Computed values

With r2SCAN+D3(BJ)-ATM, we obtain for Li2ClBr (space group I-42d) a heat of formation of -1.99 eV per atom.
With vdW-DF3-opt1, we obtain for NiPtTe4 (space group P2/m) an average volume per atom of 23.5 A^3/atom.
With EAM (force field), we obtain for Al7Cu2 (space group P-31m) an average volume per atom of 15.6 A^3/atom.
With HISS, we obtain for ZnPd2Ni (space group Fm-3m) an average volume per atom of 13.5 A^3/atom.
With PET-OMat-S (machine-learned potential), we obtain for Mn2NbHf (space group P4/mmm) a lowest zone-center optical phonon frequency (negative if imaginary) of 93.43 1/cm.
Calculations on ZnScS2 (space group R-3m) with HSE06 hybrid DFT yield an average DOS within approximately ±0.2 eV of the Fermi level of 0.411 states/eV per atom, a mean Fermi velocity ⟨vF⟩ of 4.046 10⁵ m/s, an arithmetic mean of the Voigt and Reuss shear moduli of 43.77 GPa, a modulus of elasticity (Hill average) of 108.0 GPa, an elastic modulus C11 of 136.9 GPa and an elastic modulus C12 of 41.90 GPa.
With r2SCAN-L, we obtain for ordered Si0.5Ge0.5O2 (space group Cc) ((001) biaxial strain, ε = -0.8%) an average volume per atom of 15.2 A^3/atom.
Calculations on SnNi2Sb (space group P-6m2) ((0001) biaxial strain, ε = +1.2%) with DFT (PBEsol) yield an average DOS within approximately ±0.2 eV of the Fermi level of 0.494 states/eV per atom, a mean Fermi velocity ⟨vF⟩ of 6.596 10⁵ m/s, a directionally averaged bare plasma frequency of 6.312 eV, a Drude plasma frequency for light polarized in the basal plane of 6.998 eV, an intraband plasma energy for polarisation parallel to the c axis of 4.645 eV and a ρ0λ averaged over transport directions of 9.575 10⁻¹⁶ Ω m².
Calculations on LaSeO3F (space group P-1) with HSE06+BSE (remark: doubtful) yield an Eb^exc of the direct-exciton ground state of 1.597 eV, a spectral position of the lowest-energy bright exciton of 4.169 eV and a n_BSE(589 nm) of 1.803.
With DFT-LDA, we obtain for tetragonal lanthanum niobate (remark: doubtful: it includes the strain energy of another functional's geometry) a heat of formation of -3.53 eV per atom.
Calculations on ZnCuY2Sb2O2 (space group P-4m2) with HSE06 hybrid DFT yield a lowest zone-center optical phonon frequency (negative if imaginary) of 54.77 1/cm.
Calculations on zircon-type lutetium orthovanadate ((001) biaxial strain, ε∥ = +2.4%, ε⊥ = 0) with HSE06 hybrid DFT yield a computed electronic band gap of 4.58 eV. Experimentally, unstrained LuVO4 (I41/amd) has a band gap of 3.8 eV (single crystal).
Calculations on AlB2-type tantalum diboride (-1% [11-20] uniaxial strain) with HSE06 hybrid DFT yield an average DOS within approximately ±0.2 eV of the Fermi level of 0.277 states/eV per atom, a mean Fermi velocity ⟨vF⟩ of 10.44 10⁵ m/s, an E_strain of 1.635 meV/atom and a uniaxial stress (tension positive) of -5.915 GPa.
Calculations on LaSc2In2Ga (space group I4/mmm) with vdW-DF-cx (remark: doubtful: it includes the strain energy of another functional's geometry) yield an energy of mixing ΔE_mix (reference states: LaSc2In3 and LaSc2Ga3, both in space group P4/mmm) of 22.95 meV/atom.
Calculations on ordered BaMg1.5Cd0.5Ge2 (space group C222) with PET-OMat-S (machine-learned potential) yield an arithmetic mean of the Voigt and Reuss shear moduli of 32.65 GPa, a modulus of elasticity (Hill average) of 77.26 GPa, a Γ-point frequency of the computational cell's topmost phonon branch of 248.8 1/cm, an energy of mixing ΔE_mix (reference states: BaMg2Ge2 and BaCd2Ge2, both in space group I4/mmm) of -3.880 meV/atom, a Voigt-Reuss-Hill Poisson ratio ν_VRH of 0.183 and a speed of sound (longitudinal, polycrystalline) of 4.133 km/s.
With MS1, we obtain for ordered Ta0.5Nb0.5SiAs (space group P4mm) a computed electronic band gap of 0.00 eV.
Calculations on GaZr2Sb3 (space group P-4m2) ([100], [001] shear strain component = +3.6%) with HSE06 hybrid DFT yield a computed electronic band gap of 0.00 eV.
Calculations on Al3CuAs2Se2 (space group P-4m2) with DFT (PBEsol) (remark: without LO-TO splitting) yield a highest optical phonon frequency at Γ of 394 1/cm.
With DFT (PBEsol), we obtain for AgFeO2 (space group I-42d) a maximum atom-resolved spin moment of 3.300 μ_B.
With HSE06 hybrid DFT, we obtain for NiVTi2 (space group P4/mmm) a computed electronic band gap of 0.00 eV.
Calculations on 3R-silver indium oxide with TASK yield a computed electronic band gap of 1.40 eV. Measurements on it find a band gap of 1.9 eV (α, delafossite).
With r2SCAN meta-GGA, we obtain for SnCuZr (space group P6_3mc) ((0001) biaxial strain, ε = +1.5%) a strain along the (0001) plane normal of -1.248 %.
Calculations on AgY5 (space group P4/mmm) with r2SCAN meta-GGA yield an average volume per atom of 30.3 A^3/atom.
With DFT (PBEsol), we obtain for MoTa3GeP3 (space group Amm2) a heat of formation of -0.75 eV per atom.
With EAM (force field), we obtain for Au2Pd3Zr (space group Cmmm) ((001) biaxial strain, ε∥ = +2%, ε⊥ = 0) (remark: without LO-TO splitting) a highest optical phonon frequency at Γ of 182 1/cm.
Calculations on AlZnAsS (space group R3m) ((10-10) biaxial strain, ε∥ = +3%, ε⊥ = 0) with HSE06 hybrid DFT yield a computed electronic band gap of 1.90 eV.
Calculations on CoCuIn3 (space group P3m1) with SCAN (remark: doubtful: it includes the strain energy of another functional's geometry) yield a heat of formation of -0.01 eV per atom.
With revTPSS, we obtain for Ga2NiBa (space group R-3m) (remark: doubtful: it includes the strain energy of another functional's geometry) a heat of formation of -0.39 eV per atom.
Calculations on Sn6SiO8 (space group F-43m) (+2.25% shear strain between [110] and [001]) with r2SCAN meta-GGA yield an E_strain of -5.876 meV/atom and a shear stress component of 0.451 GPa.
Calculations on V2Li2MgBaO8 (space group P-3) with DFT (PBEsol) yield a total (electronic + ionic) dielectric constant of 10.6.
Calculations on Cd2Cs2SSe2 (space group C2/m) ((100) biaxial strain, ε = -1%) with GW (G0W0 from r2SCAN) yield a computed min. direct gap of 2.683 eV.
Calculations on ZnCd5S4Se2 (space group P3m1) with TASK yield a computed electronic band gap of 2.13 eV.